DFT results

Crystal, Symmetry, Case, Method, Remark, "Theoretical tensile strength, taken at the first true-stress peak [GPa]", Critical engineering strain ε_c at peak tensile stress [%]
Si, Fd-3m, "under a constant hydrostatic tension of 2 GPa, in tension along [111], other stresses relaxed, stress and strain counted from the hydrostatic state", GGA-PBEsol, not checked against measurements, 18.1, 17.5
GaAs, F-43m, "under a constant hydrostatic pressure of 4 GPa, in tension along [100], other stresses relaxed, stress and strain counted from the hydrostatic state", r²SCAN, not checked against measurements, 23.9, 30